Within r2SCAN+rVV10, the reaction P(SiH3)3(g) → P(SiH3)2* + SiH3* (dissociative adsorption; the two halves go to facing atoms of two dimer rows) at whichever two nearby dimer atoms give the lowest path (bare Ge and bare Ge) on clean germanium (001) surface with a 2×1 reconstruction (in-plane supercell area 2.56 nm²) is found to have a P-Ge internuclear distance across the new bond in the optimized product structure of 2.36 Å and a Si-Ge internuclear distance across the new bond in the optimized product structure of 2.39 Å.